Calculated properties

In4AsPSb2 [Pm], 1 + 1 superlattice by revTPSS (remark: doubtful: it includes the strain energy of another functional's geometry) → formation energy from the elements -0.1 eV atom⁻¹
Cd2Zn2Se2TeS [P3m1], 2 + 2 superlattice by PBEsol → directionally averaged hole effective mass (harmonic mean) 0.202 m_e
PbGeSn₂S₂Se₂ [P4/mmm], 2/2 superlattice by PET-OMat-S (machine-learned potential) → V/N 26 Å³/atom
HfSTe, nanosheet, two monolayers stacked with a 180° twist, sulfur above sulfur by PBE+D3(BJ) → DOS near EF (about ±0.2 eV) 0.219 states/eV per atom, bilayer binding energy 0.378 J m-2